Simulation summary

| compound | space group | case | method | remark | E<sub>form</sub> [eV] |
|---|---|---|---|---|---|
| tetragonal Hf<sub>5</sub>Te<sub>4</sub> | No. 87 | neutral tellurium monovacancy, Te-rich | r²SCAN | - | 3.70 |
| orthorhombic Ca<sub>4</sub>Rh | No. 64 | neutral rhodium monovacancy, Rh-rich | r²SCAN+rVV10 | - | 0.85 |
| tetragonal BaLa<sub>2</sub>MnS<sub>5</sub> | No. 140 | neutral manganese monovacancy, Mn-rich | r²SCAN | - | 3.53 |
| monoclinic ordered BeGeAs<sub>1.5</sub>P<sub>0.5</sub> | No. 5 | neutral phosphorus monovacancy, P-rich | r²SCAN | - | 2.83 |
| orthorhombic ordered Hg<sub>0.5</sub>Cd<sub>0.5</sub>S | No. 33 | neutral cadmium monovacancy, Cd-rich | r²SCAN+rVV10 | - | 3.44 |
| tetragonal Ag<sub>2</sub>InBSe<sub>4</sub> | No. 82 | neutral indium monovacancy, In-rich | r²SCAN | - | 3.31 |
| hexagonal AlZr<sub>3</sub>N<sub>2</sub> | No. 194 | neutral nitrogen monovacancy, N-rich | r²SCAN | - | 3.95 |
| B2 CoGa | Pm-3m | neutral Ga vacancy, Ga-rich | r²SCAN | ends as Co on Ga's site beside a vacancy of Co | 1.19 |
| tetragonal Sc<sub>2</sub>TiRh<sub>5</sub>B<sub>2</sub> | No. 127 | neutral scandium monovacancy, Sc-rich | r²SCAN | - | 3.91 |
| D8m W<sub>5</sub>Si<sub>3</sub> | - | neutral silicon monovacancy, Wyckoff position 4a at (0, 0, 0.25), Si-rich limit | r²SCAN | - | 1.71 |
| monoclinic V<sub>5</sub>Se<sub>4</sub> | No. 12 | neutral selenium monovacancy, Wyckoff 4i, x = 0.26, y = 0, z = 0.19, selenium-rich growth | r²SCAN | - | 3.98 |
| 15R-BaMnO<sub>3</sub> | - | neutral barium monovacancy, Ba-rich growth conditions, 6c site at fractional coordinates (0, 0, 0.13) | r²SCAN+U | - | 9.78 |
| chalcopyrite In<sub>0.5</sub>Ga<sub>0.5</sub>P | No. 122 | neutral phosphorus monovacancy, P-rich | r²SCAN | - | 3.34 |
| tetragonal LaRu<sub>4</sub>B<sub>4</sub> | No. 86 | neutral ruthenium monovacancy, Ru-rich | r²SCAN | - | 2.72 |
| trigonal CaMg<sub>2</sub>As<sub>2</sub> | No. 164 | neutral arsenic monovacancy, As-rich | r²SCAN | - | 4.49 |
| orthorhombic BaCuIn<sub>2</sub> | No. 63 | neutral copper monovacancy, Cu-rich | r²SCAN | - | 0.40 |